Simulation summary

1. clean W(110) surface, C atom (bonded to H and 2 C, and to 3 W of the surface) of intact adsorbed ZrCp(NMe2)3, coverage 0.88 × 10¹⁴ cm⁻²: RPBE ΔSCF on r2SCAN+rVV10 geometries (remark: not checked against measurements; partly dissociated, with a bond stretched by over 18%) core-level C 1s binding-energy shift (relative to C bonded to H, 2 C and Zr in gaseous ZrCp(NMe2)3, after adding the adsorbate-free surface's work function) -0.33 eV
2. Mo(110), with half a layer of O in threefold hollows (2×1), C atom (bonded to 3 H and N; C-N 1.45 Å) of intact adsorbed HfCp(NMe2)3, coverage 0.89 per nm²: PBEsol ΔSCF on r2SCAN+rVV10 geometries (remark: not checked against measurements; at best metastable, as a reacted form is lower; the hole is probably overscreened in this small cell) core-level C 1s binding-energy shift (relative to C bonded to 3 H and N in gaseous HfCp(NMe2)3, after adding the adsorbate-free surface's work function) -0.48 eV
3. pristine MgO(100), C atom (in C4F5; bonded to 2 C and F; C-C 1.33 to 1.40 Å, C-F 1.44 Å) of reacted hexafluorobutadiene (split into C4F5 (on Mg and O) and F (on Mg)), coverage 0.71 × 10¹⁴ cm⁻²: r2SCAN ΔSCF on r2SCAN+rVV10 geometries (remark: not checked against measurements; other products may be lower) core-level C 1s binding-energy shift (relative to C bonded to 2 C and F in gaseous C4F6) -2.35 eV, initial-state part of the C 1s shift (relative to C bonded to 2 C and F in gaseous C4F6) -1.21 eV, final-state (screening) part of the C 1s shift (relative to C bonded to 2 C and F in gaseous C4F6) -1.14 eV
4. SiO₂/4H-SiC(11̄00) stack, C atom (bonded to 1 C at 1.55 Å and 3 Si at 1.89 to 1.94 Å; bonded to the added C; 1.3 Å into the 4H-SiC from the interface) at C on Si's site (charge -1; spin moment 1 μB; 2.3 Å into the 4H-SiC from the interface) in a stack: PBEsol ΔSCF on HSE06 geometries (remark: atoms' shifts narrowly missed their lab check; one small model of the interface; the mean of any spin-split line) core-level C 1s binding-energy shift (relative to the same atom without the defect) 0.15 eV
5. hydroxylated α-Al₂O₃(0001) (15.3 bridging OH/nm²), C atom (in C4H10AlO3; bonded to 2 H, C and Al; one of 2 alike) of the adsorbed product of the step O-AlEt2* + O3 → O-AlEt(CH2CH2-OOOH)* (earlier: AlEt3 monomer binds at O-H and loses Et as C2H6), coverage 0.73 × 10¹⁴ cm⁻²: r2SCAN ΔSCF on r2SCAN+rVV10 geometries (remark: not checked against measurements; the product may have lower forms) core-level C 1s binding-energy shift (relative to C bonded to 2 H, C and Al in gaseous AlEt3) -2.03 eV, initial-state part of the C 1s shift (relative to C bonded to 2 H, C and Al in gaseous AlEt3) -1.22 eV, final-state (screening) part of the C 1s shift (relative to C bonded to 2 H, C and Al in gaseous AlEt3) -0.81 eV
6. 4H-CSi, silver at the silicon position (Ag_Si), 4H polytype, charge -3, on the Si site with 4 C at 1.88 to 1.89 Å, atom: C with 3 Si at 1.79 Å and 1 Ag at 2.14 Å, 2.1 Å from the defect: r2SCAN ΔSCF (remark: such values missed their lab check) core-level C 1s binding-energy shift (relative to the same site in the perfect crystal) -2.33 eV, core-level C 1s binding-energy shift (relative to the mean over C's sites in the perfect crystal) -2.31 eV, initial-state part of the C 1s shift (relative to the same site in the perfect crystal) -2.16 eV, final-state (screening) part of the C 1s shift (relative to the same site in the perfect crystal) -0.17 eV
7. Si(100)-(2×1) with the dangling bond of every dimer atom saturated by one H, C atom (in C5HCuF6O2; bonded to H and 2 C) of the adsorbed product of the step Si-H* + Cu(hfac)2 → Si-Cu(hfac)* + Hhfac, coverage 0.85 × 10¹⁴ cm⁻²: HSE06 ΔSCF on r2SCAN+rVV10 geometries (remark: not checked against measurements; the product may have lower forms) core-level C 1s binding-energy shift (relative to C bonded to 4 H in gaseous CH4) -1.66 eV
8. α-cristobalite SiO2(101) with 4.9 single silanols per nm², C atom (in C6H20InN3; bonded to 3 H and N; 1.2 Å above the adsorbate-free surface's top heavy atom) of reacted In(NMe2)3 (turned into C6H20InN3 (with H2 from the slab, on O)), coverage 0.61 per nm²: PBEsol ΔSCF on r2SCAN+rVV10 geometries (remark: not checked against measurements; other products may be lower) core-level C 1s binding-energy shift (relative to C bonded to 3 H and N in gaseous In(NMe2)3) 0.05 eV
9. hydroxylated anatase TiO2(001), with 4.7 terminal OH per nm², C atom (bonded to 3 H and C) of intact adsorbed Si(nPr)Cl3, coverage 0.78 per nm²: HSE06 ΔSCF on r2SCAN+rVV10 geometries (remark: not checked against measurements; the real surface's full reconstruction is left out) core-level C 1s binding-energy shift (relative to C bonded to 3 H and C in gaseous Si(nPr)Cl3) -0.95 eV
10. clean (101̄0) surface of β-Si₃N₄, C atom (in C6H6N; bonded to H and 2 C, and to Si of the surface) of reacted aniline (split into C6H6N (on Si) and H (on N)), coverage 0.76 × 10¹⁴ cm⁻²: r2SCAN ΔSCF on r2SCAN+rVV10 geometries (remark: not checked against measurements; other products may be lower; less sure, as electrons probably drifted into a level that the hole pulls down) core-level C 1s binding-energy shift (relative to C bonded to H and 2 C in gaseous aniline, C-C 1.39 to 1.40 Å) 1.60 eV, final-state (screening) part of the C 1s shift (relative to C bonded to H and 2 C in gaseous aniline, C-C 1.39 to 1.40 Å) -1.17 eV
11. C (Fd-3m), Mg on C's site next to S on C's site, charge 0, atom: C with 3 C at 1.47 to 1.55 Å and 1 Mg at 1.80 Å, 1.8 Å from the defect: HSE06 ΔSCF on r2SCAN geometries (remark: such values missed their lab check; one k-point can split like atoms by about 0.3 eV) core-level C 1s binding-energy shift (relative to the perfect crystal) -2.94 eV
12. pristine TiN(100), C atom (in C6H5CoO; bonded to H, 2 C and Co; one of 5 alike) of the adsorbed product of the step CoCp(CO)2 → Co(C5H5)(CO)* + CO*, coverage 0.86 × 10¹⁴ cm⁻²: PBEsol ΔSCF on r2SCAN+rVV10 geometries (remark: not checked against measurements; the product may have lower forms) core-level C 1s binding-energy shift (relative to C bonded to H, 2 C and Co in gaseous CoCp(CO)2, after adding the adsorbate-free surface's work function) -3.46 eV